First-principles data

## AlScGe2O7 in C2
GGA-PBEsol results
θD^el: 445.3 K

## CsRbSr2Bi2 in P4mm
GGA-PBEsol results
θD^el: 112.0 K

## Ti2SSeTe2 in Imm2
GGA-PBEsol results
θD^el: 238.6 K

## SiO2 in P1
GGA-PBEsol results
θD^el: 416.6 K
observed: SiO2 (quartz, P3121): Debye temperature 586 K (single crystal)